First-principles data

Task: estimate the r2SCAN result for the (100) surface of half-Heusler ScAuSn (F-43m).
Answer: workfunction 3.87 eV

Q: What does r2SCAN+U give for TiVO4 (Cm)?
A: The computed minimum vertical gap between the valence and conduction bands is 1.24 eV.